{"formula": "an O vacancy in amorphous In-Ga-Zn oxide (In:Ga:Zn = 4:2:3)", "case": "168-atom sample no. 4, Fermi level at the conduction band minimum, against ½O2", "xc": "r²SCAN", "remark": "a learned potential made the glass; not checked against measurements", "E_f + Em (lowest formation energy, long-range migration barrier), q = +2 [eV]": 3.02}
{"formula": "polar orthorhombic ZrO2 with Te substituting for 3.12% of the cations", "case": "zero stress, single Zr31TeO64 SQS, single domain, axis 1 ∥ long axis, axis 3 ∥ P (fluorite reference)", "xc": "r²SCAN", "remark": "not checked against measurements", "stiffness tensor element c11 [GPa]": 347, "stiffness tensor element c22 [GPa]": 375, "stiffness tensor element c33 [GPa]": 369, "stiffness tensor element c23 [GPa]": 123, "stiffness tensor element c13 [GPa]": 102, "stiffness tensor element c12 [GPa]": 135}
{"formula": "interstitial H near the interface of pseudomorphic Si on Si0.75Ge0.25(001)", "case": "1.3 Å into the Si from interface 1, bonded to 2 Si at charge +1, bonded to 1 Si at charge -1", "xc": "HSE", "remark": "one site in one model; a metastable level; this method missed its lab check", "vertical trap level above EV of Si0.75Ge0.25, charge state +1 → 0 [eV]": 0.75, "Franck-Condon shift in the final state of the +1 → 0 charge transition [eV]": 0.05, "vertical trap level above EV of Si0.75Ge0.25, charge state 0 → +1 [eV]": 0.65, "Franck-Condon shift in the final state of the 0 → +1 charge transition [eV]": 0.05, "ΔQ between the relaxed geometries of charge states +1 and 0 [amu^½ Å]": 0.9}
{"formula": "Cu impurity at the (21-31) twin boundary of hcp Ru", "case": "solute at its minimum-energy site, area per solute 0.93 nm²", "xc": "r²SCAN", "minimum Cu-Ru distance from the solute [Å]": 2.40, "net Bader charge of the Cu solute [e]": 0.02, "Voronoi volume VV of solute Cu [Å^3]": 13.9}
{"formula": "anatase TiO2 with 1 Er for Ti and 1 interstitial H in 8 formula units", "case": "lowest arrangement found, stress-free, space group P1, the ideal anatase cell's axes a ≤ b", "xc": "GGA-PBEsol", "remark": "not checked against measurements; functionals disagree on whether it's polar; includes local shifts around the defects", "avg. Ti polar shift ∥ a [Å]": 0.006, "mean polar off-centring of titanium along the b axis [Å]": 0.043, "site-averaged Ti polar displacement δc [Å]": 0.034}
{"formula": "gas-phase dissociative ionization e⁻ + AsMe2(NCO) → AsMe2 + NCO⁺ + 2 e⁻", "xc": "ωB97M-V//ωB97X-D3(BJ)", "remark": "not checked against measurements", "minimum energy thermochemically required for the reaction at 0 K [eV]": 15.15}
{"formula": "gaseous AcOEt", "case": "name: ethyl acetate", "xc": "ωB97M-V//ωB97X-D3(BJ)", "vertical ionization potential [eV]": 10.30, "adiabatic ionization energy [eV]": 9.89}
{"formula": "lanthanum–yttrium co-doped tetragonal Hf0.5Zr0.5O2 (P42/nmc), on 6.25% and 6.25% of cation sites respectively, with 3.12% of O sites vacant as compensation", "case": "0 GPa, Hf14Zr14La2Y2O62 quasirandom supercell, single configuration", "xc": "r2SCAN+rVV10", "remark": "not checked against measurements", "pseudocubic short-axis length [Å]": 5.130, "second-longest pseudocubic lattice parameter [Å]": 5.131, "largest pseudocubic lattice parameter [Å]": 5.166}
{"formula": "amorphous silicon nitride with 20 at.% incorporated H (SiN:H, simulated as Si44N62H26)", "case": "one CH4 molecule, at one cell's bottleneck, in a ring of 9 Si and 9 N atoms, centred 1.23 Å from the nearest atom of the undisturbed glass, closest contact H to H 1.59 Å, at the transition state", "xc": "r2SCAN+rVV10", "remark": "the glass is a bond-switching model", "atoms-in-molecules (AIM) net molecular charge [e]": -0.04, "maximum bond length in the molecule [Å]": 1.090, "max. glass-atom displacement [Å]": 1.02, "glass strain energy [eV]": 1.11}
{"formula": "B_Se in free-standing monolayer 1T-PtSe2", "xc": "HSE", "remark": "such values missed their lab check", "(+/0) CTL above the VBM [eV]": 0.16, "(+/0) CTL below the CBM [eV]": 1.82, "ε(+1/0) vs. vacuum [eV]": -5.98, "(0/−) CTL above the VBM [eV]": 0.89, "(0/−) CTL below the CBM [eV]": 1.09, "ε(0/-1) vs. vacuum [eV]": -5.25}
{"formula": "gaseous ReH3⁻", "case": "quartet, anion of: rhenium trihydride", "xc": "ωB97X-D3(BJ)", "remark": "the ion may have a lower form", "zero-point vibrational energy [eV]": 0.435}
{"formula": "GaMe3 adsorbed on Si0.5Ge0.5(100)-(2×1), with one Cl on each dimer atom", "case": "not dissociated, surface concentration 0.82E14 cm-2", "xc": "r2SCAN+rVV10", "remark": "not checked against measurements; one random arrangement of the alloy; at best metastable, as a reacted form is lower in r2SCAN+rVV10", "adsorption energy, defined as E(adsorbate/surface) − E(surface) − E(free adsorbate) [eV]": -0.39}
{"formula": "the reaction NbI5(g) + 13/4 Si3H8(g) → NbSi2(s) + 5/2 SiH2I2(g) + 21/4 SiH4(g)", "xc": "ωB97M(2) with measured sublimation enthalpies and rev-vdW-DF2's formation energy of the solid", "remark": "the same calculation in ωB97M-V missed its lab check", "ΔrH(298 K) [eV]": -3.77}
{"formula": "O in place of one Ru atom 4.3 Å below the Al-terminated RuAl(100) surface", "case": "O relaxes off the site", "xc": "BEEF-vdW on rescaled rev-vdW-DF2 geometries", "remark": "the same calculation in rev-vdW-DF2 missed its lab check on pure metals", "ΔE for host + H2O(g) → host with O replacing one Ru + H2(g) + Ru(s) [eV]": 2.39}
{"formula": "cleavage of fluorine from surface-bound SiF2CH3, with SiFCH3 and F both staying adsorbed, on CoSi2(111) terminated by silicon", "xc": "r2SCAN+rVV10//rev-vdW-DF2", "remark": "not checked against measurements", "ΔEr (each adsorbed species calculated separately) [eV]": 0.24}
{"formula": "m-HfO2", "case": "In atom occupying a Hf lattice site (In_Hf), charge 0, spin 1/2, about C1 symmetry, nucleus: O with 3 Hf at 2.16 to 2.25 Å and 1 In at 2.22 Å, 2.62 Å from the atom with the most spin", "xc": "PBEsol on HSE06 geometries", "remark": "a lower, rearranged state exists", "¹⁷O A_iso [MHz]": -0.07, "anisotropic part b of the ¹⁷O hyperfine interaction (A∥ = a_iso + 2b) [MHz]": -3.75, "nuclear quadrupole coupling constant of ¹⁷O [MHz]": -1.23, "Voronoi atomic spin population ρ [electrons]": 0.022}
{"formula": "otherwise hydrogen-covered (000-1) face of 4H-SiC with bilayer steps", "case": "reaction Cl* + H* → HCl(g) (recombinative desorption) at an atom of a step's edge and the lower terrace's nearest (Si-Cl and C-H), 2.62 nm² surface cell", "xc": "r2SCAN+rVV10", "remark": "not checked against measurements", "ΔE to the non-interacting products (reaction energy) [eV]": 4.59, "reaction energy to the adsorbed products, before desorption [eV]": 4.12, "E_des of the gaseous product [eV]": 0.47}
{"formula": "single-silanol-terminated (101) surface of α-cristobalite SiO2 with a hydroxyl density of 4.9 nm⁻²", "case": "etch step (*NH)2(*O)SiF + H2O(g) → (*NH)2SiF(OH) + *OH (H2O breaking the Si-O back bond; NH in place of two of the site's O neighbours), 1.63 nm² surface cell", "xc": "rev-vdW-DF2//r2SCAN+rVV10", "remark": "not checked against measurements", "adsorption energy of the pre-reaction complex (negative if exothermic) [eV]": -0.66, "product energy relative to the separated reactants [eV]": 0.18, "product energy relative to the separated reactants at the best site found [eV]": 0.05}
{"formula": "aqueous conversion of [Cu(N2H4)(H2O)2]⁺ (T-shaped, singlet, ligand bound by 1 amine N) to [Cu(N2H4)(H2O)]⁺ (linear, singlet, ligand bound by 1 amine N)", "case": "balanced by liquid water; ligand, in any protonation state: hydrazine", "xc": "r2SCAN-D4/SMD//B3LYP-D4 with no outer waters", "remark": "not checked against measurements", "standard-state Gibbs free energy change (25 °C) [kJ/mol]": -1.0}
{"formula": "an N vacancy in a stack of orthorhombic Hf0.5Zr0.5O2 between TiN(111) electrodes with 5.6 more O per nm²", "case": "3.5 Å inside the electrode from interface 1, at a site bonded to 6 Ti, 6.3×10¹³ per cm²", "xc": "r²SCAN", "remark": "one site in one model; the oxide holds a little charge at the Fermi level; only its sign was checked against measurements", "Δφbn (positive if EWF rises) [eV]": -0.01}
{"formula": "bilayer of H-WSTe (S-W-Te from the bottom) on MoSe2 midway between AbA BaB and AbA CbC stacking", "case": "stacking notation starts at the bottom, capitals mark anions, common in-plane lattice imposed on the layers", "xc": "RPA@PBEsol on r2SCAN+rVV10 geometries", "remark": "not checked against measurements; sensitive to the layer spacing, which this method didn't relax", "stacking energy relative to AbA BaB [meV per unit cell]": 17.11}
{"formula": "O2 adsorbed on bare rutile TiO2(110)", "case": "coverage 0.87 per nm², intact", "xc": "r2SCAN+rVV10", "shortest bond length between an O atom of the adsorbate and an Ti atom of the surface [Å]": 2.56, "largest change in O–O bond distance upon adsorption [Å]": -0.001}
{"formula": "amorphous In-Ga-Zn oxide (In:Ga:Zn = 1:4:1)", "case": "Ga atom (bonded to 4 O; 3.65 Å from the defect) at an O vacancy holding one H (charge -1; as H on metal; the missing O was bonded to 1 In and 2 Ga; nearest metals Ga at 1.7 Å, In at 1.8 Å, Ga at 2.3 Å, Ga at 3.2 Å and Ga at 3.3 Å)", "xc": "HSE06 on r2SCAN geometries", "remark": "such values missed their lab check; a learned potential made the glass; metals trap two of the electrons, and in HSE06 such forms are almost never as stable as charge +1", "⁷¹Ga quadrupole coupling constant (C_Q) [MHz]": 22.0}
{"formula": "Mo (110), bare", "case": "H2 adsorbed on a full inhibitor layer of aniline (bound by aniline → C6H6N* + ½ H2; 2.6 per nm²), 1.54 nm² supercell", "xc": "r2SCAN+rVV10", "change in the cell's dipole moment on adsorption (positive if its positive end points outward) [e Å]": -0.01, "change in work function upon adsorption [eV]": 0.00, "zero-point correction to the adsorption energy, ΔE_ZPE [eV]": 0.04, "harmonic entropy change of adsorption, ΔS_ads(250 °C, 1 bar) [J/(mol K)]": -63}
{"formula": "model native oxide of Cu: Cu2O(100), bridging OH coverage 5.6 per nm²", "case": "butanethiol adsorbed, 1.43 nm² supercell", "xc": "r2SCAN+rVV10", "remark": "not checked against measurements", "E_ads of the molecule (negative = bound) [eV]": -0.78}
{"formula": "the gas-phase reaction GaH2(nPr) → GaH2 + nPr", "xc": "ωB97M-V//PBE0-D3(BJ)", "remark": "not checked against measurements", "ΔH_diss(298 K) of the bond [kJ/mol]": 298.7, "ΔGr at 298 K and 1 bar [kJ/mol]": 249, "ΔGr at 500 K and 1 bar [kJ/mol]": 215, "ΔGr at 700 K and 1 bar [kJ/mol]": 181}
{"formula": "Si–Si bond cleavage by water in the Si cluster model SiH2(OH)-SiH2F in the aqueous phase", "case": "associative route in pure H₂O, 3 explicit waters in addition to the reactants", "xc": "PBE0-D3(BJ)/SMD//B3LYP-D4", "remark": "this method missed its lab check", "free energy of the pre-reaction complex with respect to the isolated reactants at 25 °C [kJ/mol]": 13.0, "ΔG(separated reactants → TS1) for Si-O formation with 2 H transfers at 25 °C [kJ/mol]": 65.3, "ΔG(separated reactants → intermediate adduct) at 25 °C [kJ/mol]": 60.1, "ΔG‡ of TS2 for Si–Si scission with 2 H transfers at 25 °C, measured from the separated reactants [kJ/mol]": 100.6, "Gibbs free energy of the product complex relative to the separated reactants at 25 °C [kJ/mol]": -85.9}
{"formula": "single gas-phase pair of neutral Si and Sb atoms", "case": "collision treated classically, repulsive wall only, lowest state found, as a function of relative translational energy", "xc": "scalar-relativistic CCSD(T)", "remark": "not checked against measurements; the basis may hold a barely bound electron too tightly", "σm at 3000 eV [Å²]": 0.591}
{"formula": "the reaction TiI3* → TiI2* + I* on Al-terminated γ-TiAl(110)", "xc": "rev-vdW-DF2", "remark": "this method missed its lab check", "energy barrier for the surface reaction from the adsorbed initial state [eV]": 0.32}
{"formula": "NiAl(110) (clean surface)", "case": "C atom (bonded to 3 H and Si; one of 3 alike) of intact adsorbed SiMe3(OMe), adsorbed at a surface density of 1.08 × 10¹⁴ per cm²", "xc": "RPBE ΔSCF on r2SCAN+rVV10 geometries", "remark": "not checked against measurements; the hole is probably overscreened in this small cell", "core-level C 1s binding-energy shift (relative to C bonded to 3 H and Si in gaseous SiMe3(OMe), after adding the adsorbate-free surface's work function) [eV]": -0.39}
{"formula": "lanthanum-doped wurtzite Al0.67Sc0.33N (2.08% of cation sites)", "case": "fully relaxed, one Al31Sc16LaN48 SQS, lowest unconstrained polarization switching pathway found for 48 f.u.", "xc": "r2SCAN+rVV10", "volume per cation site (TS) [Å^3]": 23.81, "c/a ratio at the saddle point": 1.547, "calculated band-gap energy (at the transition state) [eV]": 3.27}
{"formula": "CH3OH* → CH2OH* + H* on Al/Co-terminated CoAl(110)", "xc": "optB88-vdW//rev-vdW-DF2", "remark": "not checked against measurements", "ΔEr (each adsorbed species calculated separately) [eV]": -0.29}